Task: estimate the r2SCAN+U result for Sr6CoRu2O12 (C2/m).
Answer: crystal density 5.62 g/cm3

Q: What does r2SCAN+rVV10 give for YTeSe (Immm)?
A: The crystal density is 5.93 g/cm3.

Q: What does r²SCAN give for Ba2Pd (Pnma) (remark: elastically unstable)?
A: The crystal density is 5.56 g/cm3.

Q: What does r²SCAN give for Tm5Ir4Si10 (P4/mbm)?
A: The crystal density is 9.54 g/cm3.

Task: estimate the r²SCAN result for Mn3Fe (Cmcm).
Answer: crystal density 6.99 g/cm3

Q: What does r²SCAN give for FeNi2Pd9 (P4/mmm)?
A: The crystal density is 11.1 g/cm3.

Q: What does r²SCAN give for Ag3GaAl (Cmcm)?
A: The crystal density is 8.29 g/cm3.

Q: What does r²SCAN give for LaAu7Zn5 (Imm2) (remark: elastically unstable)?
A: The crystal density is 13.5 g/cm3.

Q: What does r²SCAN give for Sr5Cu (Cm)?
A: The crystal density is 2.93 g/cm3.

Task: estimate the r2SCAN+rVV10 result for SnVSe4 (C2/m).
Answer: crystal density 5.78 g/cm3

Q: What does r²SCAN give for CaScAsO (Pmma) (remark: elastically unstable)?
A: The crystal density is 3.54 g/cm3.

Task: estimate the r²SCAN result for Zn2Sn3O8 (C2/m) (remark: elastically unstable).
Answer: crystal density 6.35 g/cm3